{"formula": "CaFeSn(PO4)3", "sg": "R3c", "case": "at 300 K", "xc": "r2SCAN+U", "κL [W/m·K]": 2.2, "lattice thermal conductivity without isotope scattering [W/m·K]": 2.2, "phonon thermal conductivity κph in grains of size 100 nm [W/m·K]": 1.9, "lattice thermal diffusivity [mm²/s]": 1.0, "heat-capacity-weighted mean anharmonic linewidth relative to frequency (%)": 3.3}
{"formula": "Pd(BF4)F", "sg": "P4/n", "case": "at 300 K", "xc": "DFT-r2SCAN", "a-axis phonon thermal conductivity κph [W/m·K]": 2.7, "b-direction phonon thermal conductivity kph [W/m·K]": 2.7, "phonon thermal conductivity parallel to c [W/m·K]": 4.0}
{"formula": "Cs3(B12H12)Br", "sg": "R-3m", "case": "at 300 K", "xc": "DFT-r2SCAN", "a-axis phonon thermal conductivity κph [W/m·K]": 0.54, "b-direction phonon thermal conductivity kph [W/m·K]": 0.54, "phonon thermal conductivity parallel to c [W/m·K]": 0.57}
{"formula": "Ba3Rh(CN)3", "sg": "P63/m", "case": "at 300 K", "xc": "DFT-r2SCAN", "a-axis phonon thermal conductivity κph [W/m·K]": 1.7, "b-direction phonon thermal conductivity kph [W/m·K]": 1.7, "phonon thermal conductivity parallel to c [W/m·K]": 3.3}